We ran optB88-vdW on TaTi3Si3Ge (Pm) and found that its volume is 15.6 Å³/atom.